Compound & Functional & Remark & Density of states within about 0.2 eV of the Fermi level [states/eV per atom] & Mean Fermi velocity [10⁵ m/s] \\
\hline
NiAs-type NiTe & DFT-PBE & doubtful & 0.575 & 4.992 \\